γ′-Ni$_{3}$Ga by DFT-PBEsol => average volume per atom 11 Å3/atom
TiVO$_{4}$ [No. 65] by RPBE => average volume per atom 11 Å3/atom
In3ScO6 [R3], -1% biaxial strain in the (0001) plane by DFT-PBE => average volume per atom 13 Å3/atom
BaCaSb$_{4}$O$_{12}$ [No. 162], +1.6% biaxial strain in the (0001) plane by DFT-PBE => average volume per atom 16 Å3/atom